Task: estimate the PBEsol+DMFT result for a (100) film of CaNiCN (about 9 Å thick (on the ordered crystal's own axes), with Pb for the outermost Ca).
Answer: largest lasting moment of a d shell in the paramagnet 0.011 μB, largest instantaneous moment of a d shell 0.782 μB and mass enhancement of the quasiparticles 1.017